low-density amorphous InGaZnO4 (5.53 g/cm³), Ga atom (neighbours O at 1.76, 1.86, 1.90 and 2.13 Å; nearest metal Zn at 2.76 Å; 2.57 Å from the defect) at an O vacancy (charge +2; the missing O was bonded to 1 In and 2 Ga; nearest metals In at 2.1 Å, Ga at 2.6 Å, Ga at 2.6 Å, In at 3.3 Å and Zn at 3.4 Å) by LAK ΔSCF on r2SCAN geometries (remark: not checked against measurements; a learned potential made the glass; without the cell's charged background, about 0.2 eV higher per unit of positive charge) → core-level Ga 2p binding-energy shift (relative to its element's mean in the defect-free film) 0.89 eV
BaCu4As2 (R-3m), r2SCAN-optimized geometry by r2SCAN + spin-orbit coupling + Boltzmann transport with a constant mean free path (remark: the same calculation in r2SCAN missed its lab check) → apparent carrier density from the size of the mean Hall coefficient at 295 K 1.24 ×10²² cm⁻³, Hall mobility at 295 K per nm of mean free path 1.52 cm²/(V s)
the gas-phase dissociation GaMeF2⁻ → GaMeF + F⁻ by ωB97M-V//ωB97X-D3(BJ) (remark: not checked against measurements) → dissociation energy at 0 K 2.94 eV
aqueous [Co(C3H6NO2)(H2O)4]⁺, octahedral, quartet, ligand bound by 1 amine N and 1 carboxyl O; ligand, in any protonation state: β-alaninate by B3LYP-D4/C-PCM with no outer waters → bond length from Co to the ligand's carboxyl O 2.035 Å, bond length from Co to the ligand's amine N 2.110 Å, shortest bond length from Co to water 2.158 Å, longest bond length from Co to water 2.174 Å
cleavage of oxygen from surface-bound WOF, with WF and O both staying adsorbed, on tetragonal WSi2(112) terminated by silicon by optB88-vdW//rev-vdW-DF2 (remark: the same calculation in rev-vdW-DF2 missed its lab check) → activation barrier from the adsorbed reactant 1.22 eV
a Ge dangling bond (backed by three Ge) near the interface of Al2O3 on Ge(001), 0.7 Å into the Ge from interface 1, the upper (001) face of Ge against Al2O3, total charge +1, reaction: Ge-H + H on an anion → bare Ge + H2 by HISS + transition-state theory with a kT/h prefactor (remark: one path at one site in one model; an end point may not be fully relaxed; the reactants have a lower arrangement; not checked against measurements) → log10 of the zero-point-corrected forward rate per second (at 125 °C) -17.4, log10 of the zero-point-corrected forward rate per second (at 400 °C) -4.8
clean (2 × 1) Si(001) surface, band of the wag of SiH2 bonded to Ge and Si (one mode per cell) at the reacting site after the step Si2H6(g) → Si2H5* + H* (at neighbouring atoms of two dimers in one row (bare Si and bare Ge)), A_cell = 2.4 nm² by PBEsol (remark: not checked against measurements; the product may have lower forms) → infrared intensity (per cell, field normal to the surface) 3.2 km/mol
bare Mo(110), reaction Mo(CO)6 → Mo(CO)5* + CO* at a full inhibitor layer of methanethiol (bound by MeSH → CH3S* + ½ H2; 7.8 per nm²), 1.54 nm² cell, gas at 10 Pa by transition-state theory on optB88-vdW//r2SCAN+rVV10 (remark: not checked against measurements; from a constrained structure, not a true saddle; with estimated vibrations) → Arrhenius activation energy of the reaction from the adsorbed state (250 °C) 1.01 eV, log10 of the rate constant of the reaction from the adsorbed state in s⁻¹ (250 °C) -0.8, log10 of the reverse rate constant in s⁻¹ (250 °C) 9.0, log10 of the forward rate per site in s⁻¹, ignoring the reverse reaction (250 °C) -8.9